tetragonal AuIrMg₂ [I4/mmm] by r2SCAN → permittivity at 633 nm (ε1) -10, permittivity at 633 nm (ε2) 19
rhombohedral Ba₃Rh₂ [R3̄] by r2SCAN → mean Bader basin volume (Ba) 31.6 Å³, mean Bader basin volume (Rh) 33.7 Å³
tetragonal As₂V₃ [P4/m] by r2SCAN → shear modulus 79.1 GPa, Young's modulus 190 GPa, Poisson ratio 0.20, density 6.67 g/cm³, hydrostatic bulk modulus 104 GPa, universal anisotropy index 0.24
La3MgCo8 [R3m] by r2SCAN → field gradient Vzz (Mg) -0.08 ×10²¹ V/m², field gradient's asymmetry (Mg) 0.00, quadrupole coupling size (Mg) 0.407 MHz, highest NQR line (Mg) 0.122 MHz
monoclinic As₃Mg₂Sr₂ [C2/m] by r2SCAN+rVV10 → nearest neighbours (As–As) 2.51 Å, nearest neighbours (Mg–As) 2.60 Å, nearest neighbours (Sr–As) 3.13 Å
half-Heusler LiAlSn [F-43m] by r2SCAN + SOC → r2SCAN gap with the coupling 0.19 eV
triclinic AuBr₈Fe₂Tl [P1̄] by r2SCAN+U+rVV10 → calculated least direct gap 1.81 eV, calculated band gap with spin-orbit coupling 1.73 eV
Cu2BeSiTe4 [I-42m] by r2SCAN + SOC → valence spin splitting 0.00 meV, valence spin splitting coefficient α 0.06 eV Å, conduction spin splitting 4 meV, conduction spin splitting coefficient α 0.24 eV Å
orthorhombic AlBi₃Se₆ [Cmc2₁] by r2SCAN+rVV10 shifted to the HSE06 gap → refractive index at 589 nm (along a) 5.13, refractive index at 589 nm (along b) 5.42, refractive index at 589 nm (along c) 4.85
hexagonal BiC₂Ti₄Zn [P6̄m2] by r2SCAN → states at the Fermi level per eV per atom of its element (Ti 3d) 0.83, states at the Fermi level per eV per atom of its element (Zn 3d) 0.015, states at the Fermi level per eV per atom of its element (C 2p) 0.066, states at the Fermi level per eV per atom of its element (Bi 6s) 0.047, states at the Fermi level per eV per atom of its element (Bi 6p) 0.34
BiCu3O2(SeO3)2Cl [Pmmn] by r2SCAN+U+rVV10 → sizes of spin moments (with spin-orbit coupling, Cu) 0.70 μB, net spin moment (with spin-orbit coupling) 2.99 μB per formula unit
orthorhombic Ag₂CuGa₈ [Immm] by r2SCAN → interband ε2 (3 eV) 9.8, interband ε2 (5 eV) 3.1
rhombohedral Ca₂Cu₅Zn₁₂ [R3̄m] by r2SCAN → reflectance (450 nm) 60 %, reflectance (550 nm) 73 %, reflectance (633 nm) 80 %, reflectance (650 nm) 80 %
monoclinic C₁₂H₁₆S₂ [Pc] by r2SCAN+rVV10 → electron effective mass 3.70 electron masses
hexagonal Ga₅RhSc₃ [P6̄2m] by r2SCAN → electrons per atom (filled shells, Ga 4p) 2.4, band centre from the Fermi level (filled shells, Ga 4p) -3.00 eV
Pd6ZnSb [P4/mmm] by r2SCAN → mean interband ε2 from 800 to 2500 nm 45